First-principles data

With GW (G₀W₀@PBE), we obtain for Na3TaF8 in C2/c (-2% biaxial strain in the (100) plane) a calculated lowest direct bandgap of 9.115 eV.